* Sn5Si3 (Cm): PET-OMAD-S (machine-learned potential) lowest q = 0 optical phonon frequency ν_opt (minus sign if imaginary) 33.41 cm-1
* pyrite-type SnO2 (Pa-3): GGA-PBEsol lowest q = 0 optical phonon frequency ν_opt (minus sign if imaginary) 95.79 cm-1